HISS gives the Ga self-interstitial in InGaZnO4 (IGZO) (space group P2/m, monoclinic) (ordered cations, spin moment of 1 μB in the +2 charge state and 0 μB in the +1 charge state, with the +2 state in a metastable geometry) (remark: one charge is never the lowest (negative U); the same atoms are lower as another defect; such values missed their lab check) a vertical excitation energy from the defect level to the CBM, initial charge state +1 of 1.94 eV and an Eem for hole capture at q = +1 (vertical, if radiative) of 2.10 eV.

r2SCAN+rVV10 gives one Ar atom on free-standing monolayer h-BN with a single N vacancy (the relaxed defect's two sides differ, and one is called the upper, in its physisorption well on the upper side) a net spin moment of 1 μ_B.

harmonic transition-state theory on r2SCAN+rVV10//rev-vdW-DF2 gives the elementary step MoO2Br2* → MoOBr2* + O* on NH-covered Mo(110) with 7.1 preadsorbed NH per nm² (slab area 1.12 × 10⁻¹⁴ cm² per cell) (remark: the same calculation in rev-vdW-DF2 missed its lab check on clean surfaces' barriers; the layer rearranges into a higher form than its reference, and a lower one may exist; the layer has a lower arrangement that the search missed; the search may have missed a lower arrangement of the layer; may be too fast, as any rise to the separated fragments isn't counted) a log10(kf/s⁻¹) at 200 °C of 7.8, a log10(kf/s⁻¹) at 300 °C of 8.6 and a log10(kf/s⁻¹) at 400 °C of 9.3.

r2SCAN+rVV10 gives polar orthorhombic (Pca21) ZrO2 (clamped to the polar phase's (001) plane at +2% biaxial strain, in its own lowest orientation) (remark: not checked against measurements) a shortest lattice parameter of the pseudocubic cell of 5.000 Å, an intermediate-length cell edge in the pseudocubic setting of 5.162 Å and a longest pseudocubic lattice parameter of 5.376 Å.